YBiRu₂O₇ [Imma, No. 74] was studied in r²SCAN, where its density of states effective mass for electrons equals 3.4 m₀, its 300 K effective density of conduction-band states N_C equals 1.6e+20 per cm³, its CB1–CB2 separation within the CBM spin channel equals 0.00 eV, its hole eff. mass equals 3.2 m₀, its DOS effective mass m*_DOS (holes) equals 4.1 m₀ and its VB effective density of states at 300 K equals 2.1e+20 per cm³. Rb2Ga2Se3 [C2/m] was studied in r²SCAN+rVV10, where its density of states effective mass for electrons equals 0.29 m₀, its 300 K effective density of conduction-band states N_C equals 3.9e+18 per cm³, its energy difference between the first and second conduction bands equals 1.35 eV, its hole eff. mass equals 0.72 m₀, its DOS effective mass m*_DOS (holes) equals 1.1 m₀ and its VB effective density of states at 300 K equals 2.8e+19 per cm³. Within r²SCAN+rVV10, RbK₃S₂ [Pmc2₁, No. 26] is found to have a density of states effective mass for electrons of 0.33 m₀, a 300 K effective density of conduction-band states N_C of 4.8e+18 per cm³, an energy difference between the first and second conduction bands of 1.20 eV, a hole eff. mass of 4.1 m₀, a DOS effective mass m*_DOS (holes) of 4.2 m₀ and a VB effective density of states at 300 K of 2.2e+20 per cm³. ε-bismuth oxide [Pccn, No. 56] was studied in r²SCAN, where its density of states effective mass for electrons equals 0.62 m₀, its 300 K effective density of conduction-band states N_C equals 1.2e+19 per cm³, its energy difference between the first and second conduction bands equals 0.15 eV, its hole eff. mass equals 1.3 m₀, its DOS effective mass m*_DOS (holes) equals 1.5 m₀ and its VB effective density of states at 300 K equals 4.5e+19 per cm³. AuV₂O₆ [P-1, No. 2] was studied in r²SCAN+U, where its density of states effective mass for electrons equals 3.8 m₀, its 300 K effective density of conduction-band states N_C equals 1.9e+20 per cm³, its CB1–CB2 separation within the CBM spin channel equals 0.62 eV, its hole eff. mass equals 15 m₀, its DOS effective mass m*_DOS (holes) equals 17 m₀ and its VB effective density of states at 300 K equals 1.7e+21 per cm³. C₁₀H₆Cl₄O₂P₂ [P2₁, No. 4] was studied in r²SCAN+rVV10, where its density of states effective mass for electrons equals 12 m₀, its 300 K effective density of conduction-band states N_C equals 1e+21 per cm³, its energy difference between the first and second conduction bands equals 0.00 eV, its hole eff. mass equals 6.2 m₀, its DOS effective mass m*_DOS (holes) equals 8.3 m₀ and its VB effective density of states at 300 K equals 6e+20 per cm³. Within r²SCAN+rVV10, Cs₂HgI₂F₂ [I4/mmm, No. 139] is found to have a density of states effective mass for electrons of 0.52 m₀, a 300 K effective density of conduction-band states N_C of 9.5e+18 per cm³, an energy difference between the first and second conduction bands of 3.31 eV, a hole eff. mass of 2.6 m₀, a DOS effective mass m*_DOS (holes) of 4.0 m₀ and a VB effective density of states at 300 K of 2e+20 per cm³. CaCuP₄O₁₂ [C2/c, No. 15] was studied in r²SCAN, where its density of states effective mass for electrons equals 20 m₀, its 300 K effective density of conduction-band states N_C equals 2.3e+21 per cm³, its CB1–CB2 separation within the CBM spin channel equals 3.81 eV, its DOS effective mass m*_DOS (holes) equals 19 m₀, its VB effective density of states at 300 K equals 2.2e+21 per cm³ and its energy offset ΔE to the next same-spin valence band equals 0.62 eV. Bi2Au5F21 [P-1] was studied in r²SCAN, where its density of states effective mass for electrons equals 2.3 m₀, its 300 K effective density of conduction-band states N_C equals 9e+19 per cm³, its energy difference between the first and second conduction bands equals 0.21 eV, its hole eff. mass equals 20 m₀, its DOS effective mass m*_DOS (holes) equals 12 m₀ and its VB effective density of states at 300 K equals 1.1e+21 per cm³. Sr3Mn2O6 [I4/mmm] was studied in r²SCAN+U, where its density of states effective mass for electrons equals 2.5 m₀, its 300 K effective density of conduction-band states N_C equals 9.7e+19 per cm³, its CB1–CB2 separation within the CBM spin channel equals 0.02 eV, its hole eff. mass equals 3.6 m₀, its DOS effective mass m*_DOS (holes) equals 12 m₀ and its VB effective density of states at 300 K equals 1.1e+21 per cm³. CsLiNpBr₆ [P-31c, No. 163] was studied in r²SCAN+rVV10, where its density of states effective mass for electrons equals 17 m₀, its 300 K effective density of conduction-band states N_C equals 1.7e+21 per cm³, its CB1–CB2 separation within the CBM spin channel equals 0.00 eV, its hole eff. mass equals 46 m₀, its DOS effective mass m*_DOS (holes) equals 19 m₀ and its VB effective density of states at 300 K equals 2.2e+21 per cm³. Within r²SCAN+rVV10, Li₂Pb₂US₆ [C2/m, No. 12] is found to have a density of states effective mass for electrons of 32 m₀, a 300 K effective density of conduction-band states N_C of 4.5e+21 per cm³, an energy difference between the first and second conduction bands of 0.25 eV, a hole eff. mass of 0.94 m₀, a DOS effective mass m*_DOS (holes) of 4.0 m₀ and a VB effective density of states at 300 K of 2e+20 per cm³. Within r²SCAN+rVV10, GdInTeSe [R3m] is found to have a density of states effective mass for electrons of 2.8 m₀, a 300 K effective density of conduction-band states N_C of 1.2e+20 per cm³, a CB1–CB2 separation within the CBM spin channel of 0.07 eV, a hole eff. mass of 0.26 m₀, a DOS effective mass m*_DOS (holes) of 0.27 m₀ and a VB effective density of states at 300 K of 3.6e+18 per cm³. Rb₂Ca₂O₃ [P2₁/c, No. 14] was studied in r²SCAN, where its density of states effective mass for electrons equals 0.41 m₀, its 300 K effective density of conduction-band states N_C equals 6.7e+18 per cm³, its energy difference between the first and second conduction bands equals 1.78 eV, its hole eff. mass equals 8.0 m₀, its DOS effective mass m*_DOS (holes) equals 15 m₀ and its VB effective density of states at 300 K equals 1.5e+21 per cm³. Within r²SCAN+U, SrMnCr₂O₈ [P-3m1, No. 164] is found to have a density of states effective mass for electrons of 3.2 m₀, a 300 K effective density of conduction-band states N_C of 1.5e+20 per cm³, a CB1–CB2 separation within the CBM spin channel of 0.15 eV, a separation between the spin-up and spin-down conduction band minima of 0.13 eV, a hole eff. mass of 6.6 m₀ and a DOS effective mass m*_DOS (holes) of 11 m₀. Rb₄H₂IBr [P2/m, No. 10] was studied in r²SCAN+rVV10, where its density of states effective mass for electrons equals 0.49 m₀, its 300 K effective density of conduction-band states N_C equals 8.6e+18 per cm³, its energy difference between the first and second conduction bands equals 0.19 eV, its hole eff. mass equals 12 m₀, its DOS effective mass m*_DOS (holes) equals 8.9 m₀ and its VB effective density of states at 300 K equals 6.6e+20 per cm³. Within r²SCAN+rVV10, K2Ag2ThS4 [C2/m] is found to have a density of states effective mass for electrons of 0.78 m₀, a 300 K effective density of conduction-band states N_C of 1.7e+19 per cm³, an energy difference between the first and second conduction bands of 0.34 eV, a hole eff. mass of 1.1 m₀, a DOS effective mass m*_DOS (holes) of 2.2 m₀ and a VB effective density of states at 300 K of 8e+19 per cm³. C₃₄H₂₂N₂S₆ [P-1, No. 2] was studied in r²SCAN+rVV10, where its density of states effective mass for electrons equals 5.2 m₀, its 300 K effective density of conduction-band states N_C equals 3e+20 per cm³, its energy difference between the first and second conduction bands equals 1.84 eV, its hole eff. mass equals 2.5 m₀, its DOS effective mass m*_DOS (holes) equals 2.9 m₀ and its VB effective density of states at 300 K equals 1.3e+20 per cm³. Within r²SCAN, ZnAl₂Se₂S₂ [Pm, No. 6] is found to have a density of states effective mass for electrons of 0.23 m₀, a 300 K effective density of conduction-band states N_C of 2.8e+18 per cm³, an energy difference between the first and second conduction bands of 0.25 eV, a hole eff. mass of 1.4 m₀, a DOS effective mass m*_DOS (holes) of 4.0 m₀ and a VB effective density of states at 300 K of 2e+20 per cm³. Ho2NBrCl2 [C2/m] was studied in r²SCAN+rVV10, where its density of states effective mass for electrons equals 1.1 m₀, its 300 K effective density of conduction-band states N_C equals 3.1e+19 per cm³, its energy difference between the first and second conduction bands equals 1.50 eV, its hole eff. mass equals 2.6 m₀, its DOS effective mass m*_DOS (holes) equals 8.1 m₀ and its VB effective density of states at 300 K equals 5.8e+20 per cm³. Sc2Cl3 [C2/m] was studied in r²SCAN+rVV10, where its density of states effective mass for electrons equals 4.2 m₀, its 300 K effective density of conduction-band states N_C equals 2.1e+20 per cm³, its energy difference between the first and second conduction bands equals 0.03 eV, its hole eff. mass equals 3.8 m₀, its DOS effective mass m*_DOS (holes) equals 4.1 m₀ and its VB effective density of states at 300 K equals 2.1e+20 per cm³. Within r²SCAN, Cs2IrO2F4 [C2/m] is found to have a density of states effective mass for electrons of 24 m₀, a 300 K effective density of conduction-band states N_C of 3e+21 per cm³, a CB1–CB2 separation within the CBM spin channel of 0.27 eV, a DOS effective mass m*_DOS (holes) of 20 m₀, a VB effective density of states at 300 K of 2.3e+21 per cm³ and an energy offset ΔE to the next same-spin valence band of 1.06 eV. FeSc₂PuO₈ [Cmmm, No. 65] was studied in r²SCAN+U, where its density of states effective mass for electrons equals 18 m₀, its 300 K effective density of conduction-band states N_C equals 2e+21 per cm³, its CB1–CB2 separation within the CBM spin channel equals 0.10 eV, its hole eff. mass equals 3.4 m₀, its DOS effective mass m*_DOS (holes) equals 4.3 m₀ and its VB effective density of states at 300 K equals 2.2e+20 per cm³. WO₃ (tungsten trioxide) [Pm, No. 6] was studied in r²SCAN, where its density of states effective mass for electrons equals 8.2 m₀, its 300 K effective density of conduction-band states N_C equals 5.9e+20 per cm³, its energy difference between the first and second conduction bands equals 0.07 eV, its hole eff. mass equals 5.0 m₀, its DOS effective mass m*_DOS (holes) equals 8.6 m₀ and its VB effective density of states at 300 K equals 6.3e+20 per cm³.